First-principles data

crystal & symmetry & functional & ρ [g/cm³] & decomposition energy (negative if stable) [meV atom⁻¹] & cohesive energy (E$_{coh}$) [eV/atom] \\
\hline
HgAl$_{2}$SiSb$_{4}$ & I-4, #82 & r2SCAN & 5.35 & 81 & 2.87 \\
MgInAlS$_{4}$ & Imma, #74 & r2SCAN+rVV10 & 3.41 & 27 & 4.14 \\